DFT results

Calculations on CaKCO3F (No. 187) with GW (G0W0 from r2SCAN) yield a theoretical band gap of 7.2 eV.